Computed values

[r²SCAN] triclinic CaNa2O7P2 (P-1, No. 2): mean phonon frequency (Na) = 173 cm-1, mean phonon frequency (Ca) = 225 cm-1, mean phonon frequency (P) = 638 cm-1, mean phonon frequency (O) = 501 cm-1
[r²SCAN+rVV10] orthorhombic NiC6N2H4Br2 (Pmc2_1, No. 26): mean phonon frequency (Ni) = 187 cm-1, mean phonon frequency (C) = 849 cm-1, mean phonon frequency (N) = 677 cm-1, mean phonon frequency (H) = 1667 cm-1, mean phonon frequency (Br) = 106 cm-1
[r²SCAN] Ba2Sn (Pnma): mean phonon frequency = 71 cm-1, Debye temperature of the mean phonon frequency = 136 K, widest phonon gap = 0 cm-1, zero point energy = 13.2 meV/atom, isochoric specific heat at 298 K = 0.188 J/(g K)
[r²SCAN+rVV10] Sn(NH2)2F2 (C2/m): mean phonon frequency (Sn) = 188 cm-1, mean phonon frequency (N) = 610 cm-1, mean phonon frequency (H) = 1714 cm-1, mean phonon frequency (F) = 259 cm-1
[r²SCAN+rVV10] monoclinic AlAuTe (C2/m, No. 12): mean phonon frequency = 157 cm-1, Debye temperature of the mean phonon frequency = 302 K, widest phonon gap = 101 cm-1, zero point energy = 29.3 meV/atom, isochoric specific heat at 298 K = 0.199 J/(g K)
[r²SCAN+rVV10] CsCl-type ClRb: mean phonon frequency (Rb) = 76 cm-1, mean phonon frequency (Cl) = 125 cm-1
[r²SCAN] La3Bi5O12 (I-43m): mean phonon frequency (La) = 133 cm-1, mean phonon frequency (Bi) = 115 cm-1, mean phonon frequency (O) = 362 cm-1
[r²SCAN] monoclinic ClNd3O8Si2 (C2/c, No. 15): mean phonon frequency (Nd) = 134 cm-1, mean phonon frequency (Si) = 601 cm-1, mean phonon frequency (O) = 472 cm-1, mean phonon frequency (Cl) = 164 cm-1
[r²SCAN+rVV10] tetragonal AgCuIn2Se4 (I-4, No. 82): mean phonon frequency = 130 cm-1, Debye temperature of the mean phonon frequency = 250 K, widest phonon gap = 20 cm-1, zero point energy = 24.2 meV/atom, isochoric specific heat at 298 K = 0.267 J/(g K)
[r²SCAN+rVV10] C4H6ClLiN2 (Pca21): mean phonon frequency (Li) = 383 cm-1, mean phonon frequency (C) = 738 cm-1, mean phonon frequency (N) = 525 cm-1, mean phonon frequency (H) = 1594 cm-1, mean phonon frequency (Cl) = 124 cm-1
[r²SCAN] monoclinic In6S7 (P2_1/m, No. 11): mean phonon frequency (In) = 102 cm-1, mean phonon frequency (S) = 222 cm-1
[r²SCAN] monoclinic AlLaSe2 (Pm, No. 6): mean phonon frequency (La) = 114 cm-1, mean phonon frequency (Al) = 238 cm-1, mean phonon frequency (Se) = 134 cm-1